CdFeC2O6 (R-3, rhombohedral); DFT (r2SCAN); density: 4.555 g/cm³; mean distance to the nearest neighbour: 1.472 Å; lattice constant a: 4.813 Å; lattice constant c: 15.71 Å; mean distance from the Fe site to its 6 nearest neighbours: 2.123 Å
ordered Cd0.6Mg0.4S0.6Te0.4 (I-4m2, tetragonal); DFT (PBEsol) (remark: doubtful); static dielectric constant: 9.5
Cd4Te3Se (P-43m), -1.6% biaxial strain in the (001) plane; DFT (PBEsol); mean electron effective mass: 0.05 m_e
cadmium nickel bromide CdNi2Br6 (P-31m, trigonal); rVV10; bulk modulus: 27 GPa
lithium magnesium yttrium sulfide Li2MgY3S6 (C2/m, monoclinic); DFT (PBEsol); density of states within about 0.4 eV of the Fermi level: 0.219 states/eV per atom
Hf2V2SiGe (I4mm); hybrid DFT (HSE06) (remark: doubtful: it includes the strain energy of another functional's geometry); formation energy: -0.79 eV/atom
Hg4Sn4S2Te5Se (P2/m); LAK; calculated band gap: 0.00 eV
yttrium titanium phosphide Y4TiP5 (I4/m, tetragonal); DFT (r2SCAN); calculated band gap: 0.00 eV
Ca-Zn-Al compound Ca4Zn2Al (R-3m, rhombohedral); DFT (r2SCAN); volume: 27.9 Å³/atom
copper(I) dicyanamide (Cmcm, orthorhombic); DFT (r2SCAN); mean electron effective mass: 0.37 m_e
Sn2HgSeTe2 (I4/mmm); GAM; volume: 35.4 Å³/atom
ordered NaTa0.5Nb0.5O3 (R3, rhombohedral); DFT (PBEsol); mean electron effective mass: 0.65 m_e
In2S2Te (Immm), on the lattice of Sc2S2Te; WC; calculated band gap: 0.00 eV
Ag5Si (Amm2); DFT (r2SCAN); formation energy: 0.15 eV/atom
Sr-Ag-Zn compound SrAg4Zn (P-6m2, hexagonal); DFT (PBEsol) (remark: doubtful); density of states within about 0.2 eV of the Fermi level: 0.459 states/eV per atom
Ta-Nb-Ru-Co compound Ta2Nb2Ru5Co (Cm, monoclinic), Cm-ordered, unlike-pair fraction 60%; PET-OMat-S (machine-learned potential); energy relative to the Cm order with 80% unlike pairs: -0.565 meV/atom